According to ωB97M-V with measured sublimation enthalpies, the reaction Co(acac)2(g) + 4 Zn(C2H5)2(g) → Co(s) + 4 Zn(g) + 2 CH3CCH(g) + 8 C2H4(g) + 4 CO(g) + 7 H2(g) (acac: acetylacetonate) (remark: this method missed its lab check) has a ΔH_298K for the reaction of 15.48 eV.

According to ωB97M(2) with measured sublimation enthalpies, the overall deposition reaction WOF$_4$(g) + 2 H$_2$O(g) → W(s) + 3/2 O$_2$(g) + 4 HF(g) (remark: the same calculation in ωB97M-V missed its lab check) has a ΔH_298K for the reaction of 9.25 eV.

At the ωB97M-V with measured sublimation enthalpies and rev-vdW-DF2's formation energy of the solid level, the reaction MoCl5(g) + 9/2 SiH4(g) → MoSi2(s) + 5/2 SiCl2(g) + 9 H2(g) (remark: this method missed its lab check) shows a ΔH_298K for the reaction of -3.20 eV.

According to ωB97M(2) with measured sublimation enthalpies, the reaction Ni(CH2CHCH2)Cp(g) → Ni(s) + CpH(g) + 1/3 CH3CHCH2(g) + C2H2(g) (remark: the same calculation in ωB97M-V missed its lab check) has a ΔH_298K for the reaction of 2.75 eV.

According to ωB97M-V with measured sublimation enthalpies and rev-vdW-DF2's formation energy of the solid, the reaction Sc(Me-amd)Cp2(g) + 3/2 SiH3N(CH3)2(g) → ScSi(s) + 27/4 C2H4(g) + 7/2 HCN(g) + 1/2 SiH4(g) (Me-amd: N,N'-dimethylacetamidinate) (remark: this method missed its lab check) has a ΔH_298K for the reaction of 9.12 eV.

At the CCSD(T) with measured sublimation enthalpies level, the reaction Ir(acac)(CO)2(g) + 27/2 O3(g) → Ir(s) + 7 CO2(g) + 27/2 O2(g) + 7/2 H2O(g) (acac: acetylacetonate) shows a ΔH_298K for the reaction of -51.14 eV.